Calculated properties

Formula, Symmetry, Case, Theory, Remark, Energy of the pair relative to the two isolated defects [eV]
Ga8TaTe7, C2/m, close pair, PET-OMAD-S (machine-learned potential), doubtful: it includes the strain energy of another functional's geometry, -3.528